Computed values

| Compound | System | Theory | Remark | Result |
|---|---|---|---|---|
| clean W(110) | reaction MoF6 → MoF5* + F* at a full inhibitor layer of aniline (bound by aniline → C6H6N* + ½ H2; 2.7 per nm²), lateral cell area: 1.48 nm² | rev-vdW-DF2//r²SCAN+rVV10 | not checked against measurements; from a constrained structure, not a true saddle | TS energy relative to separated reactants -1.51 eV; activation barrier from the adsorbed state 0.32 eV; ΔE<sub>TS</sub> = E<sub>TS</sub>(with inhibitor) − E<sub>TS</sub>(without inhibitor), best site on each surface 1.10 eV |
| amorphous HfO2 with 6.7 OH per nm² | reaction Hf(NMe2)4 → HfC8H24N4(H)* (in which the surface's O-H bond parts, with what it took from the surface in brackets; Hf(NMe2)4 = tetrakis(dimethylamido)hafnium) at a full inhibitor layer of isopropanol (bound by iPrOH + OH* → C3H7O* + H2O; 5.0 per nm²), less one molecule per cell,, 1.19 nm² cell | rev-vdW-DF2//r²SCAN+rVV10 | not checked against measurements; one patch of a glass that a learned potential made | TS energy relative to separated reactants 0.49 eV; activation barrier from the adsorbed state 1.11 eV; reaction energy to the adsorbed products, relative to the separated reactants 0.38 eV |
| clean Ru(0001) | reaction [C4H11O3Si]H* + Hf(NMe2)4 → [C4H11O3Si]Hf(NMe2)3* + HNMe2 (Hf(NMe2)4 = tetrakis(dimethylamido)hafnium) at a full inhibitor layer of butyltrihydroxysilane (bound by Si(nBu)(OH)3 → SiC4H11O3* + ½ H2; 5.1 per nm²), lateral cell area: 1.57 nm² | rev-vdW-DF2//r²SCAN+rVV10 | not checked against measurements; an unconfirmed saddle | TS energy relative to separated reactants 1.18 eV; activation barrier from the adsorbed state 1.75 eV |
| amorphous Si<sub>3</sub>N<sub>4</sub> film surface with NH<sub>2</sub> and NH site densities of 4.3 and 4.3 nm⁻², respectively | reaction [C9H21NO3Si]H* + Hf(NMe2)4 → [C9H21NO3Si]Hf(NMe2)3* + HNMe2 (Hf(NMe2)4 = tetrakis(dimethylamido)hafnium) at a full inhibitor layer of (3-aminopropyl)triethoxysilane (bound by APTES → SiC9H22NO3* + H*; 1.7 per nm²), less one molecule per cell,, lateral cell area: 1.16 nm² | optB88-vdW//r²SCAN+rVV10 | not checked against measurements; its edge-sharing tetrahedra may be unusually reactive; one patch of a glass that a learned potential made; the slab has a lower form | TS energy relative to separated reactants 0.32 eV; activation barrier from the adsorbed state 1.54 eV; reaction energy to the adsorbed products, relative to the separated reactants -0.30 eV; ΔE<sub>r</sub> for non-interacting reactants going to non-interacting products -0.48 eV |
| bare Cu(100) | reaction Ru(EtCp)2 → C14H17Ru* + H* (by C-H scission; Ru(EtCp)2 = bis(ethylcyclopentadienyl)ruthenium) at a full inhibitor layer of (dimethylamino)trimethylsilane (bound by SiMe3(NMe2) → SiC5H14N* + ½ H2; 2.0 per nm²), less one molecule per cell,, 1.01 nm² cell | optB88-vdW//r²SCAN+rVV10 | not checked against measurements | TS energy relative to separated reactants 0.10 eV; ΔE<sub>TS</sub> = E<sub>TS</sub>(with inhibitor) − E<sub>TS</sub>(without inhibitor), best site on each surface -0.03 eV; reaction energy to the adsorbed products, relative to the separated reactants -0.54 eV |
| bare Co(0001) | reaction [C4H7O]* + Ru(tmm)(CO)3 → [C4H7O]Ru(tmm)(CO)2* + CO (Ru(tmm)(CO)3 = tricarbonyl(trimethylenemethane)ruthenium) at a full inhibitor layer of butanal (bound by butanal → C4H7O* + ½ H2; 6.1 per nm²), less one molecule per cell,, 1.47 nm² cell | optB88-vdW//r²SCAN+rVV10 | not checked against measurements; a structure isn't fully relaxed; from a constrained structure, not a true saddle; the reference layer relaxed to a lower form | TS energy relative to separated reactants 3.43 eV; activation barrier from the adsorbed state 3.93 eV |
| clean Mo(110) | reaction [C4H7O]* + MoF6 → F* + [C4H7O]MoF5* at a full inhibitor layer of butanal (bound by butanal → C4H7O* + ½ H2; 5.9 per nm²), lateral cell area: 1.54 nm² | optB88-vdW//r²SCAN+rVV10 | not checked against measurements; other bonds change too; the top may be a constrained point on the way into the layer | TS energy relative to separated reactants -0.02 eV |
| amorphous SiO<sub>2</sub> surface with an OH density of 4.1 nm⁻² | reaction RuCpEt(CO)2 → Ru(C5H5)Et(CO)* + CO (RuCpEt(CO)2 = dicarbonyl(cyclopentadienyl)(ethyl)ruthenium) at a full inhibitor layer of acetic acid (bound by AcOH + OH* → C2H3O2* + H2O; 3.4 per nm²), lateral cell area: 1.45 nm² | optB88-vdW//r²SCAN+rVV10 | not checked against measurements; an unconfirmed saddle; one patch of a glass that a learned potential made; the slab has a lower form | TS energy relative to separated reactants 1.34 eV; activation barrier from the adsorbed state 2.29 eV; ΔE<sub>TS</sub> = E<sub>TS</sub>(with inhibitor) − E<sub>TS</sub>(without inhibitor), best site on each surface 0.31 eV |
| clean TiN(100) | reaction [C4H10N]* + Mo(CO)6 → [C4H10N]Mo(CO)5* + CO at a full inhibitor layer of butylamine (bound by BuNH2 → C4H10N* + ½ H2; 5.6 per nm²), less one molecule per cell,, lateral cell area: 1.78 nm² | rev-vdW-DF2//r²SCAN+rVV10 | not checked against measurements; from a constrained structure, not a true saddle | TS energy relative to separated reactants 1.69 eV; activation barrier from the adsorbed state 1.72 eV |
| clean (010) surface of orthorhombic NiSi (Pnma, b < a and b < c) | reaction MoO2Cl2 → MoO2Cl2* (between the inhibitors) at a full inhibitor layer of butanethiol (bound by BuSH → C4H9S* + H*; 4.4 per nm²), less one molecule per cell,, lateral cell area: 1.13 nm² | rev-vdW-DF2//r²SCAN+rVV10 | not checked against measurements; the reference layer relaxed to a lower form; the slab has a lower form; the top may be a constrained point on the way into the layer | TS energy relative to separated reactants -0.17 eV; activation barrier from the adsorbed state 0.41 eV |
| OH-covered wurtzite CoO(0001) (5.7 bridging OH/nm²) as a model for the native oxide on Co | reaction C3H9OSi* + H2O → C3H10OSi + OH* at a full inhibitor layer of (dimethylamino)trimethylsilane (bound by SiMe3(NMe2) + H* → SiC3H9* + C2H7N; 2.8 per nm²), lateral cell area: 1.40 nm² | optB88-vdW//r²SCAN+rVV10 | r2SCAN+rVV10 missed its lab check on layers' densities and losses; a higher saddle may lie on the way; the saddle may be that of another motion; the top comes before the co-reactant splits; this method nearly closes the oxide's gap | TS energy relative to separated reactants 0.26 eV |
| clean amorphous Al<sub>2</sub>O<sub>3</sub> | reaction [C6H6N]* + Ru(tmm)(CO)3 → [C6H6N]Ru(tmm)(CO)2* + CO (Ru(tmm)(CO)3 = tricarbonyl(trimethylenemethane)ruthenium) at a full inhibitor layer of aniline (bound by aniline → C6H6N* + H*; 2.7 per nm²), less one molecule per cell,, lateral cell area: 1.11 nm² | ωB97M-V//r²SCAN+rVV10 | not checked against measurements; from a constrained structure, not a true saddle; one patch of a glass that a learned potential made | TS energy relative to separated reactants 1.61 eV; activation barrier from the adsorbed state 2.63 eV |
| non-crystalline RuO<sub>2</sub> skin on Ru(0001) carrying 3.8 OH groups per nm² (native oxide of ruthenium, modelled) | reaction CoCp2 → C10H9Co* + H* (by C-H scission, and then H2O leaves to the gas, taking the surface's OH with it; CoCp2 = bis(cyclopentadienyl)cobalt), lateral cell area: 1.57 nm² | optB88-vdW//r²SCAN+rVV10 | r2SCAN+rVV10 missed its lab check on barriers; its electronic state is in doubt; one patch of a glass that a learned potential made | TS energy relative to separated reactants -0.91 eV |
| clean Rh(111) | reaction [C6H5N]H* + Ru(EtCp)2 → [C6H5N]Ru(EtCp)* + EtCpH (Ru(EtCp)2 = bis(ethylcyclopentadienyl)ruthenium) at a full inhibitor layer of aniline (bound by aniline → C6H6N* + ½ H2; 3.0 per nm²), less one molecule per cell,, lateral cell area: 0.99 nm² | optB88-vdW//r²SCAN+rVV10 | not checked against measurements; an unconfirmed saddle; its electronic state is in doubt; r2SCAN+rVV10's magnetism here may be an artefact | TS energy relative to separated reactants 1.00 eV; activation barrier from the adsorbed state 2.23 eV |
| amorphous MoO3 with 4.1 OH per nm² (a model of molybdenum's native oxide) | reaction MoCl5 → MoCl4* + Cl* at a full inhibitor layer of acetic acid (bound by AcOH + OH* → C2H3O2* + H2O; 4.1 per nm²), 1.46 nm² cell | HSE06-D3(BJ)//r²SCAN+rVV10 | not checked against measurements; a structure isn't fully relaxed; from a constrained structure, not a true saddle; its electronic state is in doubt; may be too low, as electrons probably enter the slab's coarsely sampled conduction band; one patch of a glass that a learned potential made; the reference layer relaxed to a lower form; the top may be a constrained point on the way into the layer | TS energy relative to separated reactants -0.63 eV; ΔE<sub>TS</sub> = E<sub>TS</sub>(with inhibitor) − E<sub>TS</sub>(without inhibitor), best site on each surface -0.20 eV |
| amorphous Ta<sub>2</sub>O<sub>5</sub> with adsorbed O-Ru(EtCp)* (OH density 4.7 per nm²) from the reaction of Ru(EtCp)(dmpd) with O-H* that releases dimethylpentadiene (Hdmpd) | reaction Ru(EtCp)* + H2 → RuH(EtCp)* + H* (with that H on an atom that held the fragment), lateral cell area: 1.27 nm² | rev-vdW-DF2//r²SCAN+rVV10 | not checked against measurements; one patch of a glass that a learned potential made; the precursor's own reaction is doubtful; the slab has a lower form | TS energy relative to separated reactants 0.81 eV; reaction energy to the adsorbed products, relative to the separated reactants 0.16 eV |